Computed values

1. diamond cubic Si (Fd-3m), pair made of In on a lattice site and S on a lattice site, charge 0, spin 1/2, about C3v symmetry, nucleus: S with 3 Si at 2.38 to 2.39 Å and 1 In at 2.69 Å, part of the defect, 2.38 Å from the atom with the most spin: DD-PBE0 on HSE06 geometries (remark: probably depends on the cell's size; the isotropic part lacks core polarization) ³³S hfcc a_iso 225 MHz, b(³³S) [A∥ = a + 2b] 2.05 MHz
2. 2H-AlN, pair made of a S substitutional on N and an Al vacancy, charge 0, spin 1, about Cs symmetry, nucleus: S with 3 Al at 2.25 Å, part of the defect, 2.98 Å from the atom with the most spin: DD-PBE0 on HSE06 geometries (remark: the isotropic part lacks core polarization) ³³S hfcc a_iso 26.6 MHz, b(³³S) [A∥ = a + 2b] 3.19 MHz